compound, space group, method, ρ_calc [g/cc], energy relative to competing phases [meV atom⁻¹], E_coh per atom [eV atom⁻¹], DOS at the Fermi level [per eV per atom]
Ti5CN4, #87, r²SCAN, 5.32, 1, 6.79, 0.38